Formula; Symmetry; Case; Method; Remark; Defect formation enthalpy ΔHf [eV]
AgCu₂Pd₃; #164; neutral point defect V_Ag, vs. pure elements, 54 atoms/cell; r2SCAN; -; 0.77
Br₆HfTi; #162; neutral point defect Hᵢ, vs. pure elements, 24 atoms/cell; r²SCAN+D3(BJ); doubtful: the reference from which the result counts may be unsound; 0.46
ZrPd2; I4/mmm; neutral Zr-on-Pd antisite, 27-atom cell, Zr-rich; vdW-DF-C09; doubtful: it includes the strain energy of another functional's geometry; 0.23
Ni3ZnSi2; P6/mmm; neutral Zn vacancy, 36-atom cell, from the pure elements; PET-MAD-S 1.6 (machine-learned potential); -; 1.70
Mo₃S₃Se₂Te; #1; neutral point defect Oᵢ, vs. pure elements, 36 atoms/cell; r²SCAN+D3(BJ); -; 1.19
Cr₃V; #123; neutral point defect v_V, 32-atom simulation cell, V-rich chemical potentials; r2SCAN; -; 4.23
Ge₄SiSn₃; #38; neutral point defect V_Sn (next to 2 Ge, 1 Si and 1 Sn), vs. pure elements, 32 atoms/cell; PBEsol; doubtful: a label or description may not fit the structure that was computed; 1.56
TiTa2VSi8; C2; neutral Si vacancy (next to 2 Si, 4 Ta and 2 V), 36-atom cell, from the pure elements; PET-OMat-S (machine-learned potential); -; -0.22
MoN₃W₂; #187; neutral point defect V_Mo, vs. pure elements, 24 atoms/cell; vdW-DF; doubtful: it includes the strain energy of another functional's geometry; -2.03
HPoRb₃; #166; neutral point defect Oᵢ, vs. pure elements, 35 atoms/cell; r²SCAN+D3(BJ)-ATM; doubtful: it includes the strain energy of another functional's geometry; -0.14
magnesium hafnate (MgHfO₃); #148; neutral point defect V_Mg, vs. pure elements, 70 atoms/cell; r2SCAN; -; 9.98
AsMg₄P₂Rb; #123; neutral point defect V_Rb, vs. pure elements, 32 atoms/cell; PBEsol; -; 2.98
Al₆As₃PSb₂; #156; neutral point defect V_As (site 1 of 3), vs. pure elements, 48 atoms/cell; r2SCAN; -; 4.18
arsenic selenide (As₂Se₃); #12; neutral point defect V_As (3-fold site), 30-atom simulation cell, As-rich chemical potentials; r2SCAN; doubtful: it includes the strain energy of another functional's geometry; 1.96
CrHO₂; #9; neutral point defect V_Cr, vs. pure elements, 32 atoms/cell; MS-PBEl; doubtful: it includes the strain energy of another functional's geometry; 5.70
Ge₃Nb₄Si₅Ti₄; #6; neutral point defect V_Nb (next to 4 Ge, 2 Nb, 4 Si and 2 Ti), vs. pure elements, 32 atoms/cell; PBEsol; -; 1.66